Calculated properties

Ba2ScNbO6 (space group P4/mmm), -0.5% uniaxial strain along [110]
functional: SevenNet-0 (machine-learned potential)
E_strained − E_unstrained: 0.245 meV/atom
axial stress under uniaxial loading (tensile positive): -1.075 GPa

CuPt-ordered AlGaAs2, ε_[0001] = -1.5%, uniaxial
functional: r2SCAN meta-GGA
harmonic average of the effective mass of holes over crystal directions: 0.208 m₀
E_strained − E_unstrained: 2.271 meV/atom
axial stress under uniaxial loading (tensile positive): -2.092 GPa

HgCdSe2 (space group P3m1, trigonal)
functional: PET-OMAD-S (machine-learned potential)
lowest q = 0 optical phonon frequency ν_opt (minus sign if imaginary): 23.76 1/cm

MgZnW2O8 (space group P2), +2% biaxial strain in the (001) plane, other dimensions held
functional: GGA-PBE
harmonic average of the effective mass of holes over crystal directions: 2.483 m₀
E_strained − E_unstrained: 6.919 meV/atom
average in-plane stress (tensile positive): 4.933 GPa

CsCl-type InRh (space group Pm-3m, cubic)
functional: GGA-PBE
density of states N(E) averaged over approximately E_F ± 0.2 eV: 0.585 states/eV per atom
Fermi velocity averaged over the Fermi surface: 3.646 10⁵ m/s

WMo2C3 (space group P-6m2), -1% uniaxial strain along [1-100]
functional: r2SCAN meta-GGA
unit-cell parameter a: 2.896 Å
lattice constant c: 8.495 Å
density: 11.01 g/cm³
mean nearest-neighbour distance: 2.189 Å
shortest C–X distance (X in the first shell): 2.188 Å
first-shell C bond distance (max.): 2.199 Å

NaCl-type LaAs, ε_[110] = +1%, uniaxial
functional: MACE-MPA-0 (machine-learned potential)
E_strained − E_unstrained: 0.864 meV/atom
axial stress under uniaxial loading (tensile positive): 0.932 GPa

Ga3InO6 (space group Cm, monoclinic)
functional: SevenNet-l3i5+D3(BJ) (machine-learned potential)
volume: 12 A^3/atom

MoTi3Hf2N6 (space group Cm, monoclinic)
functional: GGA-PBEsol
⟨d_NN⟩ (Mo site, 6-fold coordination): 2.209 Å

TaAlLiP3 (space group Ama2, orthorhombic), sheared by +1.5% between the [001] and [010] axes
functional: GGA-PBEsol
mean nearest-neighbour distance: 2.386 Å
shortest Li–X distance (X in the first shell): 2.493 Å
first-shell Li bond distance (max.): 2.577 Å

Ir6LiP4 (space group P-6m2, hexagonal), lattice parameters set to LiCo6P4 values
functional: GGA-PBE
mean nearest-neighbour distance: 2.222 Å
Ir-site bond distance averaged over the first neighbor shell: 2.405 Å

C36 TiCo2 (space group P63/mmc), +2% uniaxial strain along [0001]
functional: GGA-PBEsol
unit-cell parameter a: 4.618 Å
lattice constant c: 15.41 Å
density: 7.734 g/cm³
mean nearest-neighbour distance: 2.436 Å
shortest Ti–X distance (X in the first shell): 2.701 Å
first-shell Ti bond distance (max.): 2.885 Å
experiment: unstrained TiCo2 (C36, P63/mmc): a = 4.73, c = 15.41 Å (Co-rich)